{"formula": "ALD surface step Ti(CH3CH(CH3)O)* → Ti* + CH3CH(CH3)O* on the N/Ti-terminated TiN(100) slab", "xc": "optB88-vdW//rev-vdW-DF2", "remark": "this method puts whole depositions too far uphill", "ΔE_rxn (species adsorbed separately) [eV]": 1.17}
{"formula": "hydroxylated rutile SnO2(110), with 4.7 terminal OH and 4.7 bridging OH per nm², after replacing 0.8 OH per nm² by F", "case": "1.29 nm² cell", "xc": "rev-vdW-DF2//r2SCAN+rVV10", "remark": "sensitive to the slab's thickness", "ΔE_vac vs. the unmodified surface (referenced to the potential deep in the slab) [eV]": 0.16}
{"formula": "gas-phase EI fragmentation GeF3Cl + e⁻ → [GeF2Cl]⁺ + F + 2e⁻", "xc": "PBE0-D3(BJ)//ωB97X-D3(BJ)", "remark": "not checked against measurements", "0 K thermochemical limit for the reaction [eV]": 14.49}
{"formula": "K3Au5Pb", "sg": "Imma", "case": "structure optimized with r2SCAN, axes chosen so that b > c > a", "xc": "HSE06", "Sharvin conductance per unit area through the (111) plane [×10¹⁵ S/m²]": 0.206}
{"formula": "amorphous InGaZnO_x (In/Ga/Zn molar ratio 2/1/1)", "case": "Zn atom (bonded to 4 O; to 5 O without the defect; 3.72 Å from the defect) at an O vacancy holding one H (charge +1; as H on metal; the missing O was bonded to 1 In, 1 Ga and 1 Zn; nearest metals Zn at 1.7 Å, In at 2.1 Å, Ga at 2.5 Å, Ga at 3.0 Å and Zn at 3.6 Å)", "xc": "r²SCAN", "remark": "such values missed their lab check; a learned potential made the glass; includes a lasting rearrangement of the glass", "C_Q(⁶⁷Zn) [MHz]": -21.9, "quadrupolar asymmetry parameter ηQ": 0.41}
{"formula": "the reaction Rh(cod)(Cp)* → Rh(cyclo[CCHCHCHCH])(cod)* + H* on Rh(211)", "case": "cod: 1,5-cyclooctadiene", "xc": "RPBE//rev-vdW-DF2", "remark": "the reactant is unbound in this method, so this means little", "barrier height from the adsorbed reactant to the transition state [eV]": 0.48}
{"formula": "clean (110) surface of Mo", "case": "reaction AlMe* → Al* + Me* (further dissociation; following AlMe3 → AlMe2* + Me* and then AlMe2* → AlMe* + Me*; the grafted Al is bonded to four Mo of the surface), 1.12 nm² surface cell", "xc": "r2SCAN+rVV10", "Bader partial charge of the reacting molybdenum atom at the transition state [e]": -0.04, "Bader partial charge of the reacting aluminum atom at the transition state [e]": 0.82, "Bader partial charge of the reacting carbon atom at the transition state [e]": -0.66}
{"formula": "oxygen vacancy (V_O) in amorphous indium gallium zinc oxide with In:Ga:Zn = 10:1:1", "xc": "HSE06", "remark": "a learned potential made the glass; not checked against measurements; the RPA puts such levels lower in energy; leaves out sites that trap nothing; some of its traps are shallow in r2SCAN, and may ionise in a larger cell", "standard deviation over sites of the Fermi level at which charge states +2 and 0 have equal formation energy [eV]": 0.42, "std. dev. of ε(+2/0) across sites, each charge state taken after any hop to lower energy [eV]": 0.32, "standard deviation over sites of the +2/0 transition level, both charges at one site [eV]": 0.34}
{"formula": "V_O–N complex near the a-Al2O3/bixbyite In2O3(001) interface", "case": "in bixbyite In2O3, 7.3 Å from interface 1", "xc": "HISS", "remark": "one site in one model; not checked against measurements", "passivation energy E_pass relative to N2 molecules at EF = E_VBM + Eg/2 of bixbyite In2O3 (< 0 if exothermic) [eV]": 3.20, "passivation reaction energy (negative if exothermic) from NH3, releasing 3/2 H2 (Fermi level at mid-gap of bixbyite In2O3) [eV]": 4.43}
{"formula": "bare tungsten(110)", "case": "tetrakis(dimethylamido)hafnium adsorbed on a full inhibitor layer of thiophene (bound by thiophene → C4H4S*; 2.7 per nm²), less one molecule per cell,, 1.48 nm² periodic slab, gas held at 10 Pa", "xc": "transition-state theory on optB88-vdW//r2SCAN+rVV10", "remark": "not checked against measurements; with estimated vibrations", "log10 of the equilibrium fractional coverage of the molecular (non-dissociated) precursor state at 250 °C, ignoring its reactions": -4.8}
{"formula": "gaseous ClO3F", "case": "name: fluorotrioxochlorine", "xc": "ωB97M-V//ωB97X-D3(BJ)", "O 2p weight in the excess-electron MO of the relaxed anion [%]": 61, "Cl 3p weight in the excess-electron MO of the relaxed anion [%]": 15, "Cl 3s weight in the excess-electron MO of the relaxed anion [%]": 11, "F 2p weight in the excess-electron MO of the relaxed anion [%]": 8, "proportion of the additional electron's orbital in the relaxed negative ion not described by the free atoms' occupied shells [%]": 5, "RMS radius of the excess-electron orbital in the relaxed anion [Å]": 1.6}
{"formula": "MeOH adsorbed on fluorinated anatase TiO2(101), with 5.2 terminal F and 5.2 bridging F per nm²", "case": "0.86 intact molecules per nm²", "xc": "r2SCAN+rVV10", "Q_Bader(adsorbate), net [e]": 0.13, "adsorption-induced vacuum level shift [eV]": -0.86}
{"formula": "breakup of a free Zn(SiH3) molecule into atomic zinc and SiH3⁻ on electron capture", "xc": "B2GP-PLYP-D3(BJ)//ωB97X-D3(BJ)", "remark": "not checked against measurements", "0 K thermochemical limit for the reaction [eV]": -0.65}
{"formula": "reaction TaF5(AsH3)(g) + e⁻ → TaF4(AsH3)⁻(g, weakly bound fragment complex) + F(g)", "xc": "r2SCAN-D4//ωB97X-D3(BJ)", "remark": "not checked against measurements", "0 K thermochemical limit for the reaction [eV]": 4.70}
{"formula": "Ti(cyclo[CCHCHCHCHCH])(C6H6) adsorbed on Si-terminated C54-TiSi2(111)", "xc": "rev-vdW-DF2", "adsorbate net charge from Bader charge analysis [e]": 0.08, "ΔΦ upon adsorption (1 adsorbate per 1.82 nm²) [eV]": -0.89, "largest harmonic frequency of the adsorbed species [cm-1]": 3120}
{"formula": "vacancy of Mo in free-standing monolayer MoSSe (Janus 2H)", "xc": "rev-vdW-DF2", "equilibrium charge state at midgap [e]": 0.00}
{"formula": "hydroxylated monoclinic HfO2(001), with 7.6 bridging OH per nm², after replacing 1.9 OH per nm² by Cl", "case": "1.05 nm² surface cell", "xc": "r2SCAN+rVV10", "mean net atomic charge (Bader) before modification, surface Hf that gains 1 added Cl neighbours [e]": 2.69, "mean Bader charge of surface Hf bonded to 1 added Cl, after modification [e]": 2.67, "average backbond length to O before the modification for surface Hf bound to 1 of the added Cl (intact backbonds only) [Å]": 2.086, "post-modification average Hf–O back-bond distance (unbroken bonds) at surface Hf sites with 1 added Cl [Å]": 2.098}
{"formula": "gas-phase dissociation Nb(NtBu)H2 → Nb(NtBu)H + H", "xc": "CCSD(T)//ωB97X-D3(BJ)", "remark": "not checked against measurements; some of this molecule's thresholds have a large triples correction", "bond dissociation energy at 0 K [eV]": 3.02}
{"formula": "adsorption structure of NH3 on bare, non-hydroxylated α-Al2O3(0001)", "case": "0.73 intact molecules per nm²", "xc": "rev-vdW-DF2//r2SCAN+rVV10", "adsorption energy (negative if bound) [eV]": -1.68}
{"formula": "gaseous YCl3(NCMe)⁺", "case": "doublet, cation of: (acetonitrile)trichloroyttrium", "xc": "ωB97X-D3(BJ)", "largest ∠Cl–Y–N [deg]": 116}
{"formula": "gas-phase dissociative ionization e⁻ + CoCp(PH3) → CoCp⁺ + PH3 + 2 e⁻", "xc": "B2GP-PLYP-D3(BJ)//ωB97X-D3(BJ)", "remark": "not checked against measurements", "0 K thermochemical limit for the reaction [eV]": 8.77}
{"formula": "InGaZnO4 quenched into the amorphous state at 270 K ps⁻¹", "case": "O vacancy holding one H (charge 0; as H on metal; the missing O was bonded to 1 In, 1 Ga and 2 Zn; nearest metals Ga at 1.9 Å, Zn at 2.4 Å, Zn at 2.5 Å, In at 2.9 Å and Ga at 3.4 Å)", "xc": "HSE06 on r2SCAN geometries", "remark": "not checked against measurements; a learned potential made the glass; this form is never the stable one in HSE06", "overall ESR hyperfine broadening from In, Ga and H nuclei (standard deviation σ) [mT]": 663.7, "overall ESR hyperfine broadening from In, Ga and H nuclei (standard deviation σ, single dominant nucleus excluded) [mT]": 9.2, "participation ratio (PR) of the spin density as a fraction of a roughly 170-atom cell": 0.024}
{"formula": "an isolated pair of neutral Rb and In atoms", "case": "lowest electronic state found, head-on collision, by centre-of-mass energy", "xc": "scalar-relativistic MP2", "remark": "not checked against measurements", "apsis of the collision at 1 eV [Å]": 2.513, "apsis of the collision at 3 eV [Å]": 2.221, "apsis of the collision at 10 eV [Å]": 1.853, "apsis of the collision at 30 eV [Å]": 1.524, "apsis of the collision at 100 eV [Å]": 1.191, "apsis of the collision at 300 eV [Å]": 0.929}
{"formula": "beta-Ga2O3", "sg": "C2/m", "case": "Mo_Ga center, ground-state structure at each charge state q", "xc": "r²SCAN", "remark": "the supercell may bias an open shell's anisotropy; not checked against measurements", "P_min (q = +2, EF at VBM), lowest principal value of the elastic dipole tensor Pij (P > 0 for expansion) [eV]": 2.1, "intermediate principal value of the elastic dipole tensor (positive = expansive) for charge state +2, Fermi level at the VBM [eV]": 6.5, "maximum principal elastic dipole, charge +2, EF − E_VBM = 0 (positive for expansion) [eV]": 7.6}